Task: estimate the r²SCAN+rVV10 result for In2TeSe2 [Cc].
Answer: ΔHf -0.58 eV per atom

Q: What does r²SCAN+rVV10 give for Ge3TeSe2 [P3m1, #156]?
A: The ΔHf is -0.13 eV per atom.

Task: estimate the DFT (r2SCAN) result for Pr3DyO6 [R-3].
Answer: ΔHf -3.67 eV per atom

Q: What does DFT (r2SCAN) give for CdHo2Ge2 [P4/mbm, #127]?
A: The ΔHf is -0.81 eV per atom.

Q: What does DFT (r2SCAN) give for AuNiHf [I4mm, #107]?
A: The ΔHf is -0.55 eV per atom.

Task: estimate the DFT (r2SCAN) result for Bi2Pm [Pnma, #62].
Answer: ΔHf -0.74 eV per atom

Q: What does DFT (r2SCAN) give for CdAg2GeTe2Se2 [C2, #5]?
A: The ΔHf is -0.29 eV per atom.

Task: estimate the DFT (r2SCAN) result for ZnTi6N4 [Cmcm].
Answer: ΔHf -1.53 eV per atom